Within TASK, MAX-phase Mo2GaC ((0001) plane strained biaxially by +2%, remaining dimensions unchanged) is found to have a near-Fermi-level density of states (DOS, window half-width ≈ 0.2 eV) of 0.536 states/eV per atom. In2GaTe3 (space group #164) ((0001) plane strained biaxially by -2%) was studied in r2SCAN meta-GGA, where its near-Fermi-level density of states (DOS, window half-width ≈ 0.2 eV) equals 0.384 states/eV per atom, its Drude ħω_p (rms average over x, y and z) equals 5.683 eV, its bare in-plane plasma frequency ωp,ab equals 5.675 eV, its direction-averaged resistivity scaling figure of merit (ρ0λ) equals 14.25 10⁻¹⁶ Ω m², its basal-plane resistivity scaling figure of merit (ρ0λ) equals 14.20 10⁻¹⁶ Ω m² and its ρ × λ parallel to the c axis equals 14.36 10⁻¹⁶ Ω m². In4AlPSb4 (space group #160) was studied in mBEEF, where its near-Fermi-level density of states (DOS, window half-width ≈ 0.2 eV) equals 0.029 states/eV per atom. Within optB88-vdW, FeB-type HfB (space group #62) is found to have a near-Fermi-level density of states (DOS, window half-width ≈ 0.2 eV) of 0.459 states/eV per atom. InGa3PSb3 (space group #156) was studied in GGA-PBEsol, where its near-Fermi-level density of states (DOS, window half-width ≈ 0.2 eV) equals 0.083 states/eV per atom, its polycrystalline shear modulus in the Voigt-Reuss-Hill approximation equals 27.54 GPa, its polycrystalline Young's modulus (Hill) equals 70.33 GPa, its elastic stiffness constant C11 equals 89.07 GPa, its elastic stiffness constant C12 equals 37.02 GPa and its elastic stiffness constant C13 equals 26.61 GPa. MgMo4AlC2 (space group #187) was studied in r2SCAN+SOC, where its near-Fermi-level density of states (DOS, window half-width ≈ 0.2 eV) equals 0.522 states/eV per atom. MoRuHg (space group I4mm) was studied in HSE12s, where its near-Fermi-level density of states (DOS, window half-width ≈ 0.2 eV) equals 0.579 states/eV per atom, its mean Fermi speed equals 4.747 10⁵ m/s, its polycrystalline shear modulus in the Voigt-Reuss-Hill approximation equals 81.80 GPa, its polycrystalline Young's modulus (Hill) equals 210.4 GPa, its elastic stiffness constant C11 equals 312.4 GPa and its elastic stiffness constant C12 equals 79.59 GPa. Within rev-vdW-DF2, YCu4Al (space group #216) (keeping the ScCu4Al lattice) is found to have a near-Fermi-level density of states (DOS, window half-width ≈ 0.2 eV) of 0.151 states/eV per atom. NbSi2 (space group #63) ((001) plane strained biaxially by +1.2%) was studied in HSE06 hybrid DFT, where its near-Fermi-level density of states (DOS, window half-width ≈ 0.2 eV) equals 0.311 states/eV per atom, its E_strain equals 4.172 meV per atom and its ⟨σ∥⟩ (tension positive) equals 3.435 GPa. Within HSEsol, Sr2TiNbO6 (space group #87) (+2% strain applied along the [110] axis) is found to have a near-Fermi-level density of states (DOS, window half-width ≈ 0.2 eV) of 0.190 states/eV per atom. Ni3Sn (space group #194) ((10-10) plane strained biaxially by +1.6%, remaining dimensions unchanged) was studied in GGA-PBEsol, where its near-Fermi-level density of states (DOS, window half-width ≈ 0.2 eV) equals 0.632 states/eV per atom, its E_strain equals 8.451 meV per atom and its ⟨σ∥⟩ (tension positive) equals 6.464 GPa. Within HSE06 hybrid DFT, HfNi2Ga (space group #225) (keeping the TiNi2Ga lattice) (remark: doubtful: the cells may be in different spin or electronic states, so their differences needn't come from the stated change) is found to have a near-Fermi-level density of states (DOS, window half-width ≈ 0.2 eV) of 0.435 states/eV per atom. Within DFT-LDA, Hf2SSe2Te (space group #156) is found to have a near-Fermi-level density of states (DOS, window half-width ≈ 0.2 eV) of 0.221 states/eV per atom. Ca2FeCo3Si2P2 (space group #5) ((001) plane strained biaxially by +2.4%) was studied in optB88-vdW, where its near-Fermi-level density of states (DOS, window half-width ≈ 0.2 eV) equals 0.517 states/eV per atom, its E_strain equals 11.28 meV per atom and its ⟨σ∥⟩ (tension positive) equals 4.683 GPa. Within optPBE-vdW, Zn5Ag (space group #123) (keeping the Au5Ag lattice) is found to have a near-Fermi-level density of states (DOS, window half-width ≈ 0.2 eV) of 0.377 states/eV per atom. Within vdW-DF3-opt1, InMgBi (space group #216) (at 3 GPa) is found to have a near-Fermi-level density of states (DOS, window half-width ≈ 0.2 eV) of 0.297 states/eV per atom and a mean Fermi speed of 6.928 10⁵ m/s. Within GGA-PBEsol, W4C3 (space group Cmmm) (on the lattice of V4C3) is found to have a near-Fermi-level density of states (DOS, window half-width ≈ 0.2 eV) of 0.339 states/eV per atom. Within HSE06 hybrid DFT, Au (space group Fm-3m) (+1% uniaxial strain along [110]) is found to have a near-Fermi-level density of states (DOS, window half-width ≈ 0.2 eV) of 0.236 states/eV per atom and a mean Fermi speed of 16.26 10⁵ m/s. WPt2Cu (space group #123) ((100) plane strained biaxially by +1.5%) was studied in HISS+SOC, where its near-Fermi-level density of states (DOS, window half-width ≈ 0.2 eV) equals 0.296 states/eV per atom, its mean Fermi speed equals 7.232 10⁵ m/s, its E_strain equals 9.603 meV per atom and its ⟨σ∥⟩ (tension positive) equals 6.888 GPa. Within vdW-DF3-opt1, CaAuC2 (space group #38) (keeping the CaNiC2 lattice) is found to have a near-Fermi-level density of states (DOS, window half-width ≈ 0.2 eV) of 0.184 states/eV per atom and a mean Fermi speed of 5.719 10⁵ m/s. Mg3ZrAu4 (space group #229) (keeping the Mg3ZrIr4 lattice) was studied in r2SCAN meta-GGA, where its near-Fermi-level density of states (DOS, window half-width ≈ 0.2 eV) equals 0.473 states/eV per atom. Within vdW-DF-cx, MgPt2In (space group P4/mmm) is found to have a near-Fermi-level density of states (DOS, window half-width ≈ 0.2 eV) of 0.256 states/eV per atom and a mean Fermi speed of 9.942 10⁵ m/s. Within rev-vdW-DF2, Hf4InAl (space group #187) (keeping the Sc4InAl lattice) is found to have a near-Fermi-level density of states (DOS, window half-width ≈ 0.2 eV) of 0.992 states/eV per atom. Within r2SCAN meta-GGA, ThCr2Si2-type BaRh2As2 is found to have a near-Fermi-level density of states (DOS, window half-width ≈ 0.2 eV) of 0.665 states/eV per atom.